First-principles data

- GeSiO₄ [P-3m1]: MACE-MPA-0 (machine-learned potential) atomic volume 19 Å³ per atom